We ran DFT (r2SCAN) on SnAuTi6 (Pm-3, No. 200) and found that its electrons per atom (filled shells, Ti 3d) is 3.0, its band centre from the Fermi level (filled shells, Ti 3d) is -1.19 eV, its electrons per atom (filled shells, Au 5d) is 9.4, its band centre from the Fermi level (filled shells, Au 5d) is -5.49 eV, its electrons per atom (filled shells, Sn 5s) is 1.3 and its band centre from the Fermi level (filled shells, Sn 5s) is -8.43 eV.
When Ga2Rh2YLa (P-3m1, No. 164) is calculated with DFT (r2SCAN), the electrons per atom (filled shells, Rh 4d) is 8.4, the band centre from the Fermi level (filled shells, Rh 4d) is -2.34 eV, the electrons per atom (filled shells, Ga 4s) is 1.2, the band centre from the Fermi level (filled shells, Ga 4s) is -6.66 eV, the electrons per atom (filled shells, Ga 4p) is 2.1 and the band centre from the Fermi level (filled shells, Ga 4p) is -2.45 eV.
When NiLa2Sb2 (P63/mmc, No. 194) is calculated with r2SCAN+rVV10, the electrons per atom (filled shells, La 5d) is 2.1, the electrons per atom (filled shells, La 4f) is 0.2, the band centre from the Fermi level (filled shells, La 4f) is -1.44 eV, the electrons per atom (filled shells, Ni 3d) is 9.0, the band centre from the Fermi level (filled shells, Ni 3d) is -1.30 eV and the electrons per atom (filled shells, Sb 5s) is 1.5.
When FeTi2 (Cmcm, No. 63) is calculated with DFT (r2SCAN), the electrons per atom (filled shells, Ti 3d) is 3.0, the band centre from the Fermi level (filled shells, Ti 3d) is -1.78 eV, the electrons per atom (filled shells, Fe 3d) is 7.0 and the band centre from the Fermi level (filled shells, Fe 3d) is -1.98 eV.
We ran r2SCAN+rVV10 on ordered CdTe0.5S0.5 (P-4m2, No. 115) and found that its electrons per atom (filled shells, Cd 4d) is 10, its band centre from the valence band top (filled shells, Cd 4d) is -8.17 eV, its electrons per atom (filled shells, Te 5s) is 1.9, its band centre from the valence band top (filled shells, Te 5s) is -10.66 eV, its electrons per atom (filled shells, Te 5p) is 5.1 and its band centre from the valence band top (filled shells, Te 5p) is -1.83 eV.
When tin selenohypodiphosphate (Pc, No. 7) is calculated with r2SCAN+rVV10, the electrons per atom (filled shells, Sn 5s) is 1.9, the band centre from the valence band top (filled shells, Sn 5s) is -5.36 eV, the electrons per atom (filled shells, Sn 5p) is 1.7, the electrons per atom (filled shells, P 3p) is 3.0, the electrons per atom (filled shells, Se 4p) is 4.4 and the band centre from the valence band top (filled shells, Se 4p) is -2.58 eV.
We ran r2SCAN+U on Cs2CoU3O12 (R-3m) and found that its electrons per atom (filled shells, Cs 5p) is 5.9, its band centre from the valence band top (filled shells, Cs 5p) is -6.59 eV, its electrons per atom (filled shells, Co 3d) is 6.8, its band centre from the valence band top (filled shells, Co 3d) is -3.79 eV, its electrons per atom (filled shells, U 6d) is 1.7 and its band centre from the valence band top (filled shells, U 6d) is -3.27 eV.
We ran r2SCAN+U on Ti2Mn2LaSr3O12 (P1, No. 1) and found that its electrons per atom (filled shells, Ti 3d) is 1.9, its band centre from the valence band top (filled shells, Ti 3d) is -4.18 eV, its electrons per atom (filled shells, O 2p) is 5.0 and its band centre from the valence band top (filled shells, O 2p) is -3.14 eV.